SevenNet-0 (machine-learned potential) predicts that La4Ga2O in I4/mmm, #139 has a bulk elastic modulus of 62 GPa.
LDA gives ScNiSn in F-43m, #216 a bulk elastic modulus of 115 GPa.
PBEsol predicts that AgGaGeSe4 in I-4, #82 has a bulk elastic modulus of 36 GPa.
PBEsol predicts that CdHg4SSe4 in I-4m2, #119 has a bulk elastic modulus of 53 GPa.
PET-OMAD-S (machine-learned potential) predicts that HfPtSi in Pnma, #62 has a bulk elastic modulus of 187 GPa.
LDA gives KNaS in P63/mmc (remark: doubtful: it relaxed to a cell whose proportions differ from the given one's by over 8%) a bulk elastic modulus of 26 GPa.
PET-MAD-S 1.6 (machine-learned potential) gives TlCdRhBr6 in P312, #149 a bulk elastic modulus of 18 GPa.
rigid-ion Morse (force field) gives Ca2TiSnO6 in Fm-3m, #225 a bulk elastic modulus of 168 GPa.
PBEsol gives CaAg3Au2 in Imm2, #44 a bulk elastic modulus of 101 GPa.
PET-MAD-S 1.6+D3(BJ) (machine-learned potential) predicts that HgAlSI in P3m1, #156 has a bulk elastic modulus of 24 GPa.
PBEsol predicts that NaSrAlH6 in F-43m, #216 has a bulk elastic modulus of 37 GPa.
PBEsol gives zirconium(IV) selenide (ZrSe2) in C2/m, #12 a bulk elastic modulus of 44 GPa.
PBEsol gives Ti4MoWAl6 in C2/m a bulk elastic modulus of 141 GPa.
SevenNet-l3i5 (machine-learned potential) gives CaCuNiGa2 in I-4m2, #119 a bulk elastic modulus of 72 GPa.
PET-OMAD-S (machine-learned potential) predicts that LuBS3 in C2/m, #12 has a bulk elastic modulus of 67 GPa.
PBEsol gives ordered Sn0.25Ge0.75Pb2 in P3m1, #156 a bulk elastic modulus of 36 GPa.